Computed values

At the r²SCAN + one-dimensional multiphonon theory with HSE06 coupling level, a nearest-neighbor V(O)–Sn(In) pair in bixbyite diindium trioxide (on the In site with 6 O neighbours at a mean 2.19 Å, net spin 1 μB at charge +2 and 0 μB at charge +1) (remark: one charge is never the lowest (negative U); the pair isn't bound at some charges; the host also self-traps holes; other routes probably dominate; the repulsion is overstated; such values missed their lab check badly, and real capture can be far faster) shows a direct multiphonon capture cross-section at 300 K (hole capture at charge +1) of 2.3e-24 cm².
According to HSE06 hybrid DFT, N_O near the a-Al₂O₃/a-InGaZn₄O₇ interface (0.8 Å into the amorphous Al2O3 from interface 1, at a site bonded to 2 Al + 1 Zn) (remark: one site in one model; the glass itself may hold the carrier; this method missed its lab check; includes rebonding) has a mass-weighted displacement ΔQ between the charge states (+1/0) of 5.0 amu^½ Å.
At the PBE0-D3(BJ)/SMD//B3LYP-D4 level, Al-P bond breaking by HF(aq) in AlP modeled as an Al(OH)₂(H₂O)-PH₂ cluster (3 further explicit waters, etchant at 1 mol/L, a path on which the metal first binds the new group) (remark: this method missed its lab check; the metal has fewer neighbors than in many solids, so may react far more easily than its film; the metal may hold too few waters; ωB97M-V's barriers on metals are below measured ones) shows a Gibbs energy barrier at 25 °C (largest rise from the reactants or any minimum reached first) of 41.6 kJ/mol and a log10 of the Eyring rate per bond in s⁻¹ (25 °C, 1 mol/L of etchant) of 5.5.
According to ωB97X-D3(BJ), the transition state for the gas-phase protolysis reaction Ta(CH₃)₃Cl₂ + CH₃OH → Ta(CH₃O)(CH₃)₂Cl₂ + CH₄ (singlet path) has a Ta-C distance (breaking bond) of 2.38 Å, a Ta-C Mayer bond order (breaking bond) of 0.69, a H-O distance (breaking bond) of 1.14 Å, a H-O Mayer bond order (breaking bond) of 0.51, a Ta-O distance (forming bond) of 2.10 Å and a Ta-O Mayer bond order (forming bond) of 0.58.
At the DFT (PBEsol) level, the nonpolar orthorhombic Pbcn polymorph of HfO₂ at cation fractions of 6.25% La and 6.25% V (stress-free, one quasi-random Hf28La2V2O64 cell) (remark: not checked against measurements) shows a shortest edge of the pseudocubic cell of 4.949 Å, a middle edge of the pseudocubic cell of 5.180 Å and a longest edge of the pseudocubic cell of 5.680 Å.
At the HISS level, a Si dangling bond (backed by three Si) near the interface of Al2O3 on Si(001) (0.5 Å into the Si from interface 2, the lower (001) face of Si against Al2O3, total charge -1, reaction: Si-H + H in a bond of the channel → bare Si + H2) (remark: one path at one site in one model; the bonds that change differ from those named; the same calculation in HSE06 missed its lab check) shows an energy of the initial state relative to the neutral dangling bond alone, H2 in the gas and an electron at the conduction edge of Si of -0.33 eV, an energy of the transition state relative to the neutral dangling bond alone, H2 in the gas and an electron at the conduction edge of Si of 0.95 eV and an energy of the final state relative to the neutral dangling bond alone, H2 in the gas and an electron at the conduction edge of Si of -0.16 eV.
At the HSE06 hybrid DFT level, a nearest-neighbor Y(Zr)–Y(Zr) pair in ordered Hf₀.₅Zr₀.₅O₂ (Pc, monoclinic) (polar orthorhombic phase, Hf and Zr in alternate (001) planes, charge -1, spin 1/2, about C1 symmetry) (remark: this charge is never the stable one) shows a net spin on all the Hf atoms of -0.03 electrons, a net spin on all the O atoms of 1.04 electrons, a net spin on all the Y atoms of 0.00 electrons and a net spin on all the Zr atoms of -0.01 electrons.
At the r2SCAN meta-GGA level, a free-standing 0.47 nm diameter [100] nanowire of osmium monosilicide (Pm3̄m, cubic) (4 atoms per repeat, as Os2Si2) (remark: not checked against measurements; magnetic here, unlike the bulk, perhaps spuriously) shows an excess energy over the bulk crystal (0 K) of 1.969 eV/atom and an excess energy per nominal surface area (0 K) of 2.91 J/m².
According to r²SCAN on r²SCAN+rVV10 geometries, a surface Cu atom (bonded to 9 Cu, and to I of the adsorbate; level with the adsorbate-free surface's top heavy atom; one of 8 alike) beside reacted GaI3 (split into GaI (on Cu) and 2 × I (on Cu)) on bare (111)-oriented copper surface (coverage 1.14 per nm²) (remark: other products may be lower) has a Bader charge of Cu (ground state) of 0.06 e, a Bader charge of Cu (with the core hole, counting its charge) of 0.56 e and a range of the initial-state Cu 2p3/2 shifts over the like atoms (highest less lowest) of 0.12 eV.
At the HSE06 on r²SCAN geometries level, an O atom (bonded to 2 In and 1 Ga; 2.65 Å from the defect) at an O vacancy holding two H (charge +2; as one H on metal and a hydroxyl; the missing O was bonded to 3 Ga; nearest metals Ga at 1.5 Å, Zn at 2.9 Å, Ga at 3.0 Å, Ga at 3.0 Å and Ga at 3.0 Å) in amorphous In-Ga-Zn oxide (In:Ga:Zn = 1:4:1) (remark: such values missed their lab check; a learned potential made the glass; includes a lasting rearrangement of the glass) shows a quadrupole coupling C_Q of ¹⁷O of 5.48 MHz.
According to rev-vdW-DF2//r²SCAN+rVV10, Ta(NtBu)(NEt2)3 adsorbed on Ge(100)-(2×1), with one H on each dimer atom (coverage 0.39 per nm², intact) (remark: not checked against measurements) has an adsorption energy (negative if bound) of -0.73 eV.
At the HSE06 hybrid DFT level, a nearest-neighbor Ti(Si)–Si(N) pair in beta-trisilicon tetranitride (charge +2, spin 3/2, on the N site with 3 Si at a mean 1.74 Å, about Cs symmetry, nucleus: Si with 4 N at 1.72 to 1.79 Å, 3.5 Å from the atom with the most spin, mean of 2 alike) (remark: the ground state is unsure; the isotropic part lacks core polarization) shows a principal ²⁹Si hyperfine value (smallest in size) of -4.90 MHz, a principal ²⁹Si hyperfine value (middle in size) of -5.06 MHz and a principal ²⁹Si hyperfine value (largest in size) of -6.43 MHz.